Calculated properties

MACE-MPA-0+D3(BJ) (machine-learned potential) run on calcite-type zinc carbonate, neutral vacancy on the Zn sublattice, 40-atom cell, μi = μi(pure element) finished: defect formation energy = 4.79 eV
LDA run on Mg7O8Zn (Cmmm), neutral vacancy on the Mg sublattice (site 3 of 3), 32-atom supercell (remark: doubtful: the moment doesn't fit the electron count, so bands are partly filled on this k-mesh) finished: net spin moment of the cell = 1.277 μB, largest spin moment on one atom = 0.151 μB
LDA run on As3Ga2In2Sb (Amm2) finished: volume = 26.2 Å³/atom
LDA run on wurtzite InP (P63mc), Pb substituting for In, 1 in 18 finished: lattice constant a = 4.140 Å, lattice constant c = 6.775 Å, mean distance from the doped site to its 4 nearest neighbours = 2.654 Å, change in volume per atom = 1.407 %